First-principles data

Pt<sub>3</sub>Cu<sub>2</sub>Al<sub>3</sub> (space group P4mm), neutral interstitial H atom (H<sub>i</sub>), 32-atom supercell, elemental reference states
functional: DFT (PBEsol)
E<sub>form</sub>: 0.32 eV

BeTl<sub>2</sub>GeTe<sub>4</sub> (space group I-42m), (001) face, thickness t = 6.5 Å
functional: hybrid DFT (HSE06)
computed minimum vertical band gap: 0.889 eV